[DFT (r2SCAN)] amorphous In-Ga-Zn oxide (In:Ga:Zn = 3:1:1), O atom (bonded to 4 In; 3.77 Å from the defect) at an O vacancy holding one H (charge -1; as H on metal; the missing O was bonded to 3 In and 1 Ga; nearest metals Ga at 1.6 Å, In at 1.8 Å, In at 2.3 Å, In at 2.7 Å and In at 3.4 Å) (remark: such values missed their lab check; a learned potential made the glass; metals trap two of the electrons, and in HSE06 such forms are almost never as stable as charge +1): C_Q(¹⁷O) = 5.30 MHz, electric field gradient asymmetry parameter = 0.28
[HSE06 on r2SCAN geometries] amorphous multicomponent oxide with In, Ga and Zn cations in a mole ratio of 1:2:1, O atom (bonded to 2 In and 2 Ga; 2.92 Å from the defect) at an O vacancy with one H 2.4 Å away (charge -1; as H on metal; the missing O was bonded to 3 Ga; the metals nearest to the vacant site are Ga at 1.4 Å, Zn at 2.0 Å, Ga at 2.3 Å, Zn at 3.0 Å and Ga at 3.2 Å) (remark: such values missed their lab check; a learned potential made the glass; metals trap two of the electrons, and in HSE06 such forms are almost never as stable as charge +1): C_Q(¹⁷O) = 2.37 MHz
[DFT (r2SCAN)] amorphous InGaZnO4, O atom (bonded to 2 In, 1 Ga and 1 Zn; 3.46 Å from the defect) at an O vacancy with one H 4.2 Å away (charge -1; as H on metal; the missing O was bonded to 2 In, 1 Ga and 1 Zn; the metals nearest to the vacant site are In at 1.6 Å, In at 2.0 Å, Zn at 2.2 Å, Ga at 3.3 Å and Ga at 3.4 Å) (remark: such values missed their lab check; a learned potential made the glass; metals trap two of the electrons, and in HSE06 such forms are almost never as stable as charge +1): C_Q(¹⁷O) = -2.28 MHz, electric field gradient asymmetry parameter = 0.58
[r2SCAN with semicore states] a-GaZnO (Ga:Zn = 2:1), O atom (bonded to 2 Ga and 1 Zn at 1.87 to 1.99 Å), no defects, quench #8 (remark: such values missed their lab check; a learned potential made the glass): C_Q(¹⁷O) = 4.48 MHz
[DFT (r2SCAN)] amorphous multicomponent oxide with In, Ga and Zn cations in a mole ratio of 2:1:3, O atom (bonded to 2 In and 2 Zn; 3.15 Å from the defect) at an O vacancy (charge +2; the missing O was bonded to 1 Ga and 3 Zn; nearest metals Zn at 2.3 Å, Zn at 2.4 Å, Zn at 2.6 Å, Ga at 3.0 Å and Zn at 3.4 Å) (remark: such values missed their lab check; a learned potential made the glass): C_Q(¹⁷O) = 4.07 MHz, electric field gradient asymmetry parameter = 0.58
[LAK on r2SCAN geometries] a-GaZnO (Ga:Zn = 1:2), O atom (bonded to 1 Ga and 2 Zn at 1.83 to 1.85 Å), no defects, quench #7 (remark: such values missed their lab check; a learned potential made the glass): C_Q(¹⁷O) = 5.03 MHz
[LAK on r2SCAN geometries] amorphous In-Ga oxide (In:Ga = 3:1), O atom (bonded to 4 In; 2.56 Å from the defect) at an O vacancy holding two H (charge 0; as two H on metals; the missing O was bonded to 4 In; nearest metals In at 2.2 Å, In at 2.2 Å, In at 2.2 Å, In at 2.4 Å and In at 3.7 Å) (remark: such values missed their lab check; a learned potential made the glass): C_Q(¹⁷O) = -1.70 MHz
[LAK on r2SCAN geometries] amorphous Ga2O3, O atom (neighbours Ga at 1.91 Å (which has 4 O), Ga at 1.93 Å (5 O), Ga at 2.24 Å (5 O), Ga at 2.27 Å (5 O); 1.55 Å from the defect) at an O vacancy (charge +2; the missing O was bonded to 3 Ga; nearest metals Ga at 1.7 Å, Ga at 2.0 Å, Ga at 2.8 Å, Ga at 3.3 Å and Ga at 3.3 Å) (remark: such values missed their lab check; a learned potential made the glass; includes a lasting rearrangement of the glass): C_Q(¹⁷O) = 3.55 MHz, electric field gradient asymmetry parameter = 0.46